First-principles data

formula	symmetry	system	method	result
tetragonal Ba2Ru2ZnSb4	P4/nmm	-	DFT-r2SCAN	volume 27 Å³/atom
orthorhombic Sc6MnNi	Pnma	-	DFT-r2SCAN	total magnetic moment per atom 0.0 μB/atom
K2CuO9H13	P-1	-	a learned potential, on a structure that the potential relaxed and DFT didn't	equilibrium volume V_0 from ML force field relaxation only (no DFT relaxation) 10.64 Å³/atom; MLIP formation energy (MLIP-relaxed structure, no DFT relaxation) -1.149 eV/atom; machine-learned force field energy above the hull of competing phases (MLFF-optimised geometry, not optimised by DFT) 45 meV atom⁻¹
triclinic TaVSbTe6	P1	-	r2SCAN+rVV10	volume 30 Å³/atom
Ba4SnC3	C2/m	-	DFT-r2SCAN	shear modulus of elasticity 12 GPa; tensile modulus 33 GPa
rhombohedral Ag3RuS8	R-3	-	r2SCAN+rVV10	total magnetic moment per atom 0.0 μB/atom
CuFeSc2O5	Pna21	-	r2SCAN+U	ρ 4.66 g/cm3; energy relative to competing phases 107 meV atom⁻¹
HfZrTi2Mn8	P3m1	double counting: fixed, bands: r2scan, kelvin: 600	r2SCAN+DMFT at 600 K with a fixed double counting	percentage of magnetic-ion-derived states at the poorer edge of the DMFT gap E_g, reported as 0 if E_g is zero or set by a wide band 0.00 %
tetragonal Li5SbTe (110) surface	I4_1md	-	r2SCAN+rVV10	surface energy 0.5 J m⁻²
tetragonal BaBiCuF7	P4/nmm	-	DFT-r2SCAN	total magnetic moment per atom 0.0 μB/atom
Hg2OS	P21/c	-	r2SCAN+rVV10	ΔE_f -0.6 eV/atom
tetragonal Ca5Ni16H19	P4/mmm	-	DFT-r2SCAN	ρ 5.61 g/cm3; energy relative to competing phases 19 meV atom⁻¹; energy of cohesion 3.55 eV/atom; electronic density of states at the Fermi level N(E_F) 0.39 per eV per atom
LiBeTiF7	P213	-	r2SCAN+U	ρ 2.27 g/cm3; energy relative to competing phases 15 meV atom⁻¹
chalcopyrite ZnGeSb2	-	-	r2SCAN+rVV10	ΔE_f 0.0 eV/atom
monoclinic MgNiSi2O6	P2_1/c	-	r2SCAN+U	ΔE_f -2.8 eV/atom
tetragonal Be3P2 (triberyllium diphosphide)	P-42_1m	-	DFT-r2SCAN	total magnetic moment per atom 0.0 μB/atom
Y6MnTe2	P-62m	-	DFT-r2SCAN	incompressibility 55 GPa
CaRhGa2	Cmcm	-	the RPA on formation and cohesion (on r2SCAN's orbitals)	RPA energy of formation ΔE_f -0.62 eV/atom; RPA cohesive energy 3.78 eV/atom
triclinic CuHg2Si2F13	P-1	spin-paired calculation	DFT-r2SCAN	volume 15 Å³/atom
orthorhombic NiIrO4 (010) surface	Cmmm	-	DFT-r2SCAN	surface energy 0.8 J m⁻²
Sr2Ga2SiO7	P21	-	GW (G0W0 from r2SCAN)	calculated band gap E_g 6.3 eV
cubic Fe4Rh3Ir9	Pm-3m	-	DFT-r2SCAN	incompressibility 289 GPa
rhombohedral Ni3GaAs3	R-3m	-	r2SCAN+rVV10	total magnetic moment per atom 0.0 μB/atom
trigonal FeScSe3	P3m1	-	r2SCAN+rVV10	volume 24 Å³/atom
tetragonal SrMn2Co2Ga2Ge2	P4mm	-	DFT-r2SCAN	ρ 6.78 g/cm3; energy relative to competing phases 118 meV atom⁻¹; energy of cohesion 3.74 eV/atom; electronic density of states at the Fermi level N(E_F) 0.43 per eV per atom
triclinic Pr6CoBr10	P-1	-	r2SCAN+rVV10	volume 34 Å³/atom
orthorhombic TlCu3Ti2S5	Cmcm	-	DFT-r2SCAN	ΔE_f -0.9 eV/atom
monoclinic YB3O6 (yttrium metaborate)	C2	-	r2SCAN+rVV10	volume 11 Å³/atom
monoclinic Ga2ZrO5	C2/m	-	DFT-r2SCAN	volume 12 Å³/atom
Nb3SbS6	P63/mcm	element: Sb	PET-MAD, harmonic, on a structure that the potential relaxed and DFT didn't	MLIP-predicted per-axis RMS thermal displacement of Sb atoms at 298 K 0.093 Å
tetragonal Ba2Mn3CuSb3Te	P4/nmm	-	DFT-r2SCAN	ρ 5.99 g/cm3; energy relative to competing phases 83 meV atom⁻¹; energy of cohesion 3.52 eV/atom
SrSn2Se5	P21/m	-	DFT-r2SCAN	ΔE_f -0.9 eV/atom